Simulation summary

compound & space group & functional & remark & result \\
\hline
triniobium octabromide & #166 & optB88-vdW//rev-vdW-DF2 & not checked against measurements; open d shells are described poorly without a U & harmonic-phonon reaction free energy for formation from solid Nb and Br$_2$ gas (200 °C, 1 bar) -0.938 eV per atom; harmonic-phonon reaction free energy for formation from solid Nb and Br$_2$ gas (300 °C, 1 bar) -0.875 eV per atom; harmonic-phonon reaction free energy for formation from solid Nb and Br$_2$ gas (400 °C, 1 bar) -0.813 eV per atom \\
Ta3Si & P42/n & rev-vdW-DF2 & not checked against measurements & harmonic ΔG of formation at 200 °C -0.393 eV per atom; harmonic ΔG of formation at 300 °C -0.389 eV per atom; harmonic ΔG of formation at 400 °C -0.384 eV per atom \\